Within r2SCAN+rVV10, a neutral Ga vacancy defect (Vac_Ga) in chalcopyrite CuGaSe₂ (space group I4̄2d) is found to have a change of the net moment by a vacancy of 0.00 μB. Within r2SCAN meta-GGA, a neutral Zn vacancy defect (Vac_Zn) in AgZnGaSe₃ (space group Cm) (remark: unsure) is found to have a change of the net moment by a vacancy of 0.00 μB.